## Al1 Os2 Ta1(110) surface (Fm-3m)
DFT (r2SCAN) results
E_surf: 3.14 J m⁻²

## RbHfTa16Bi2 (P4mm)
DFT (r2SCAN) results
shear modulus: 44 GPa
modulus of elasticity in tension: 119 GPa

## Cs4Fe5Ge7O24 (P-1)
r²SCAN+U results
largest atomic magnetic moment: 3.80 Bohr magnetons
volume magnetization μ_0M: 0.00 T
energy of the lowest non-ferromagnetic order relative to the ferromagnetic state: -38 meV per magnetic atom

## B4 Re1 W1 (Pmma)
DFT (r2SCAN) results
D_calc: 12.33 g/cm³
formation energy ΔE_cp relative to the most competing phases: 3 meV atom⁻¹
cohesive energy: 7.08 eV atom⁻¹
density of states at the Fermi level: 0.26 per eV per atom